Computed values

crystal, symmetry, system, theory, result
NbW2Mo3, Cmmm, "(010) surface, 19.0 Å film", r2SCAN, calculated energy gap 0.00 eV
TaNb4CN4(110) surface, "I4mm, No. 107", 8.8-Å-thick slab, r²SCAN+SOC, work function Φ 3.11 eV